Computed values

## BaSrMg2In6 in C222
r2SCAN meta-GGA results
mean Ba–neighbor distance (16 nearest neighbors): 3.809 Å